Simulation summary

When tetragonal CaTiO₃ (I4/mcm, #140) (+2.4% biaxial strain in the (001) plane) is calculated with DFT (r2SCAN), the strain perpendicular to the (001) plane is -1.408 %.